Rb2HfI2Cl4 (I4/mmm)
functional: r2SCAN+rVV10
V/N: 33.3 Å^3/atom